compound  space group  functional  remark  E_f [eV per atom]
SrAg3Ga  I4mm  r2SCAN+SOC  -  -0.23
TiNbCN  P-6m2  HSE  -  -1.08
Na4MoN2SO  P1  HSE  -  -0.93
Co-Pd-Au-Sn compound CoPdAu2Sn4  C2/m  WC  doubtful: it includes the strain energy of another functional's geometry  -0.19
Co3Al2Si  P4/mmm  MACE-MPA-0 (machine-learned potential)  -  -0.59
Ca4Rh4SnSi2GeN4  Pm  r²SCAN  -  -0.92
RaMnSbF  P4/nmm  r²SCAN  not the ground state; doubtful  -1.95
Zr3NO  R-3  SOGGA  doubtful: it includes the strain energy of another functional's geometry  -1.94
Mg-Rh-Ni compound MgRh2Ni  I-4m2  r2SCAN+rVV10  -  -0.13
Na5PO4Te  P4/nmm  MACE-MPA-0+D3(BJ) (machine-learned potential)  -  -1.97
Au3Ag2CuIn2  Cm  vdW-DF3-opt1  doubtful: it includes the strain energy of another functional's geometry  0.04
FeNi5  P4/mmm  PET-OMat-S (machine-learned potential)  -  -0.02